Computed values

When Cs2PbCl4Br2 (I4/mmm) is calculated with PBEsol, the incompressibility is 11 GPa.
When ordered YTe0.5Se1.5 (P-4m2, #115) is calculated with r²SCAN, the volume is 24.6 Å³ per atom.
We ran MS-PBEl on Ba1 Te1 (P6_3/mmc, #194) and found that its theoretical electronic band gap is 1.73 eV.
We ran LDA on N1 Ti2 Zn1 (C2/m, #12) and found that its DOS within ~0.4 eV of E_F is 0.613 states/eV per atom.
When V4Fe (I4/m) (at 6 GPa) is calculated with AM05, the DOS within ~0.2 eV of E_F is 0.789 states/eV per atom.
We ran BLYP on Ca1 Cu2 Sn2 (C2/m, #12) (uniaxial [001] strain of -1%) and found that its volume is 23.1 Å³ per atom.
We ran LDA on Ba1 Ca1 O6 Ti2 (Amm2, #38) and found that its m_h* (harmonic average over directions) is 1.235 m_e, its G_H is 70.10 GPa, its isotropic Young's modulus in the Voigt–Reuss–Hill (VRH) scheme is 177.9 GPa, its Poisson's ratio from the Hill-averaged bulk and shear moduli is 0.269 and its isotropic aggregate V_P is 6.575 km/s.
We ran r²SCAN+rVV10 on Rb2MnGeS4 (I-42m) (on the lattice of Rb2MnSnS4) and found that its theoretical electronic band gap is 2.12 eV.